Calculated properties

| Compound | Symmetry | Method | Density of states N(E) averaged over approximately E<sub>F</sub> ± 0.4 eV [states/eV per atom] |
|---|---|---|---|
| TaMoS<sub>2</sub>Se<sub>2</sub> | P3m1, trigonal | optB88-vdW | 0.359 |